{"formula": "LiO", "sg": "P-62m", "xc": "r2SCAN meta-GGA", "hole effective mass (harmonic mean over directions) [m_e]": 1.463}
{"formula": "K2PtC2", "sg": "P-3m1", "xc": "DFT (PBEsol)", "m_e* [m_e]": 0.26}
{"formula": "Ga4P2AsSb", "sg": "Amm2", "case": "+1.5% uniaxial strain along [100]", "xc": "r2SCAN meta-GGA", "strain energy E_s [meV atom⁻¹]": 1.880, "σ (uniaxial, tension positive) [GPa]": 1.755}
{"formula": "MoSe4W", "case": "free-standing 2D crystal", "xc": "DFT (PBE)", "m_e* [m_e]": 0.46}